formula & space group & system & method & remark & result \\
\hline
Ca1 Ga1 Zr1 & P4/nmm, No. 129 & - & HSE12s+SOC & - & density of states within about 0.2 eV of the Fermi level 0.483 states/eV per atom \\
F1 Hg1 K1 & P4/nmm, No. 129 & - & PET-MAD-S 1.6 (machine-learned potential) & - & bulk modulus 21 GPa \\
In5 N2 P1 Sb2 & C2/m, No. 12 & - & DFT-PBEsol & - & energy of formation 0.2 eV per atom \\
Mg2 N2 Zn1 & C2/m, No. 12 & - & SevenNet-l3i5 (machine-learned potential) & without LO-TO splitting & top optical phonon 602 cm⁻¹ \\
F6 Rh1 Zn1 & R3̄, No. 148 & +2.4% biaxial strain in the (0001) plane & DFT-PBEsol & - & net moment 0.1 μB per atom \\
Cl6 Cs2 K1 Y1 & Fm3̄m, No. 225 & - & DFT-r2SCAN & - & volume 35 Å³ per atom \\
Ba3 Ga4 Si4 Sr1 & P6̄m2, No. 187 & -0.75% uniaxial strain along [0001] & DFT-r2SCAN & without LO-TO splitting & top optical phonon 354 cm⁻¹ \\
As2 La1 Ni1 Pd1 & I4̄m2, No. 119 & +1.5% biaxial strain in the (110) plane & HISS & without LO-TO splitting & top optical phonon 227 cm⁻¹ \\